Simulation summary

Calculations on PbNbO3 (Imma) with r2SCAN meta-GGA yield a density of 8.68 g/cm^3, a decomposition energy ΔE$_{d}$ (compound minus competing phases) of 174 meV atom⁻¹, a cohesive energy E$_{c}$ of 5.73 eV per atom and a DOS(E$_{F}$) of 0.40 per eV per atom. With isotropic Eliashberg theory in r²SCAN, we obtain for Mo (Im$\bar{3}$m) a superconducting T$_{c}$ within the isotropic approximation to Eliashberg theory of 0.7 K. In experiments on it, the superconducting temperature is 0.9 K (crystalline).